With MACE-MPA-0 (machine-learned potential), we obtain for SnGePb6 [Amm2] (remark: doubtful: it relaxed to a cell whose proportions differ from the given one's by over 8%) a volume of 32.2 Å^3/atom.